ωB97M-V//ωB97X-D3(BJ) run on gaseous AlMe(NMe2), name: (dimethylamido)(methyl)aluminium finished: cation energy change on optimisation from the neutral molecule's geometry = -0.93 eV, energy change on structural relaxation of the anion after vertical electron attachment = -0.29 eV
LAK on r²SCAN geometries run on amorphous InGaZnO4, O atom (bonded to 3 In; 3.22 Å from the defect) at interstitial H (charge -1; as H on metal; nearest metals In at 1.8 Å, Zn at 2.0 Å, In at 2.2 Å, In at 2.7 Å and Zn at 2.8 Å) (remark: such values missed their lab check; a learned potential made the glass; usually not the lowest form at this charge) finished: NQCC C_Q for ¹⁷O = 5.21 MHz
PBEsol on HSE06 geometries run on α-quartz SiO2 (P3221), interstitial F next to interstitial F, charge -1, spin 1/2, about C1 symmetry, nucleus: F with 1 Si at 1.70 Å, part of the defect, 2.46 Å from the atom with the most spin (remark: this charge is never the stable one; HSE06, which gave the structure, may spread the hole too far; in a test radical the isotropic part was over 25% off the all-electron value) finished: ¹⁹F isotropic hyperfine interaction A_iso = -13.8 MHz, axial component b of the fluorine-19 hyperfine interaction (A∥ = a_iso + 2b) = 24.4 MHz
DFT (r2SCAN) run on ZrO2 (P42/nmc, #137), antimony substitutional on zirconium finished: dNN(Sb–O) at q = +1 = 1.93 angstrom, displacement of Sb from the lattice site in charge state +1 = 0.25 angstrom
RPBE//rev-vdW-DF2 run on conversion of one RuO4(g) with 4 CH3OH(g) to Ru(s), releasing 4 HCHO(g) and 4 H2O(g) (remark: this method missed its lab check, putting depositions too far uphill) finished: reaction energy without zero-point or thermal corrections = -1.66 eV, reaction Gibbs energy at 200 °C with all gaseous species at partial pressures of 1 bar = -4.12 eV, reaction Gibbs energy at 300 °C with all gaseous species at partial pressures of 1 bar = -4.56 eV, reaction Gibbs energy at 400 °C with all gaseous species at partial pressures of 1 bar = -5.00 eV
ωB97M-V/C-PCM//B3LYP-D4 run on Ge–Si hydrolysis (cluster: Ge(GeH3)2(OH)-SiH3, model for: SiGe, reagent and solvent: water), 3 further explicit waters, in pure water, an alternative to the lowest path found, direct path with no adduct (remark: this method missed its lab check; rough, as a constrained structure stands in for a saddle; ωB97M-V's barriers for Ge and SiGe are far above those from measured etch rates) finished: effective activation Gibbs energy at 25 °C (maximum rise above the lowest preceding minimum, reactants included) = 185.1 kJ/mol
rev-vdW-DF2 with HSE06 band edges run on corundum-type Ga2O3, lanthanum substitutional on gallium, with the pure elements as reservoirs (remark: not checked against measurements) finished: midgap formation energy = -1.40 eV, defect charge state q (EF at midgap) = 0.00 e
ωB97M-V//ωB97X-D3(BJ) run on the gas-phase dissociation GaMe2(PH3)⁺ → GaMe(PH3) + CH3⁺ (remark: not checked against measurements) finished: energy of dissociation at 0 K = 6.05 eV
ωB97M-V//r²SCAN+rVV10 run on SiCl4 on clean monoclinic HfO2(-111), coverage 0.76 per nm², intact (remark: not checked against measurements; at best metastable, as a reacted form is lower in r2SCAN+rVV10) finished: E_ads (negative for stable adsorption) = -1.92 eV
DFT-PBEsol run on Sm-substituted polar orthorhombic Hf0.5Zr0.5O2 with Sm on 6.25% of cation sites and 1.56% of the O sites vacant to compensate it, stress-free, one quasi-random Hf15Zr15Sm2O63 cell, lowest unconstrained path found for polarization reversal in 32 formula units (remark: not checked against measurements) finished: ΔEsw (switching barrier) = 38.7 meV per formula unit
rev-vdW-DF2//r²SCAN+rVV10 run on atomic F adsorbed on Si(100)-(2×1), with one F on each dimer atom, coverage 0.85 per nm² (remark: not checked against measurements; a bond of the surface opens) finished: E_ads (negative for stable adsorption) = -4.13 eV, Ead referenced to 0.5 F2 = -2.95 eV
r²SCAN+rVV10 run on Re single atom + V_S(top) in free-standing 1H-WS2 monolayer, where it lands from below (remark: this method missed its lab check) finished: h above the central plane of the sheet = -1.54 angstrom
DFT (r2SCAN) run on a-InGaO (In:Ga = 1:5), Ga atom (bonded to 5 O; 3.62 Å from the defect) at interstitial H (charge -1; as H on metal; nearest metals Ga at 1.5 Å, Ga at 2.5 Å, In at 2.5 Å, Ga at 3.0 Å and Ga at 3.2 Å) (remark: not checked against measurements; a learned potential made the glass; usually not the lowest form at this charge; includes a lasting rearrangement of the glass; without the cell's charged background, about 0.2 eV higher per unit of positive charge; with the core hole its sign may differ) finished: Ga 1s BE shift (initial state only) vs. mean Ga BE of the defect-free film = -0.03 eV, initial-state ΔBE(Ga 1s) vs. the same atom without the defect = 0.01 eV
binary-encounter-Bethe (BEB) theory on Hartree-Fock orbitals with an ωB97M-V threshold run on gaseous RhCp(thf), name: (cyclopentadienyl)(tetrahydrofuran)rhodium (remark: not checked against measurements; Hartree-Fock's electronic state may differ from DFT's) finished: peak value of the total electron ionisation cross-section Q_ion = 28.9 Å², position of the maximum in the electron ionisation cross-section = 76 eV
rev-vdW-DF2//r²SCAN+rVV10 run on bare Mo(110), bis(ethylbenzene)molybdenum adsorbed on a full inhibitor layer of butylphosphonic acid (bound by BuPO3H2 → PC4H10O3* + ½ H2; 5.9 per nm²), less one molecule per cell,, 1.54 nm² cell (remark: not checked against measurements; the reference layer relaxed to a lower form) finished: molecular E_ads, negative for exothermic adsorption = -0.46 eV
r²SCAN+rVV10 run on the (110) surface of tetragonal (P42/nmc) Hf0.5Zr0.5O2, indexed on the primitive cell, with water at a chemical potential of -1.5 eV from a free molecule's energy at 0 K, lowest termination found (remark: not checked against measurements) finished: water coverage = 7.6 H2O per nm²